{"formula": "Ba2AcTaO6", "sg": "C2/m", "xc": "G0W0@r²SCAN, before the exciton", "calculated band gap by G0W0, before the exciton [eV]": 5.48}
{"formula": "alpha-ZrNCl", "sg": "Pmmn", "xc": "G0W0@r²SCAN, before the exciton", "calculated band gap by G0W0, before the exciton [eV]": 3.15}